First-principles data

[r²SCAN+rVV10] Pd2Te7 (#148): bulk modulus = 64 GPa
[r2SCAN] ordered Mg0.5Cd0.5S (#115): bulk modulus = 60 GPa
[r2SCAN] WPt2 (Immm): bulk modulus = 316 GPa
[r2SCAN] ThMo6S8 (#148): bulk modulus = 107 GPa